When cubic LaMg<sub>4</sub>Sc (space group F-43m, no. 216) is calculated with DFT-r2SCAN, the plasma energy ħω_p is 3.14 eV, the Fermi velocity v<sub>F</sub> (rms) is 3.06 ×10⁵ m/s and the resistivity–mean free path product (ρλ) is 16.4 ×10⁻¹⁶ Ω m².